At the HISS level, NiSn (P63/mmc) (with the lattice vectors of PtSn) shows a magnetic moment of 0.08 μB/atom.
According to r2SCAN, CuBi2VO6 (C2/m) (with the lattice vectors of CuBi2MnO6) (remark: doubtful: a control may not isolate what it is meant to, or may not be quite as described) has a magnetic moment of 0.20 μB/atom.